DFT results

Calculations on a copper dopant on a zinc site in tetragonal ordered Mg0.2Cd0.4Zn0.4O in I-4m2 (1 in 10) with DFT-r2SCAN yield a ΔE_sub of 2.43 eV.

Calculations on a chromium dopant on a niobium site in tetragonal ordered Ta0.5Nb0.5Mo3 in P4/mmm (1 in 4) with PET-OMat-S (machine-learned potential) yield a ΔE_sub of 0.71 eV.

Calculations on a strontium dopant on a magnesium site in α-Mg3N2 (1 in 24) with DFT-PBEsol yield a ΔE_sub of 1.48 eV.

Calculations on a silicon dopant on a carbon site (site 1 of 2) in monoclinic Hf8C3N4 in C2/m (1 in 6) with DFT-PBEsol yield a ΔE_sub of 3.77 eV.

With PET-OMat-S (machine-learned potential), we obtain for a lead dopant on an indium site (site 3 of 3) in monoclinic In6AlP7 in C2 (1 in 12) a ΔE_sub of 1.28 eV.

Calculations on Zn substituting for Ag in Ag2PtF6 in R-3 (1 in 8) with WC yield a ΔE_sub of -1.07 eV.

Calculations on a hafnium dopant on an yttrium site in tetragonal double perovskite Ba2YTaO6 (1 in 4) with r²SCAN+D3(BJ) yield a ΔE_sub of 1.23 eV.

Calculations on a molybdenum dopant on a tellurium site (site 2 of 5) in rhombohedral Ga7Te10 in R32 (1 in 20) with MACE-MPA-0 (machine-learned potential) yield a ΔE_sub of 4.47 eV.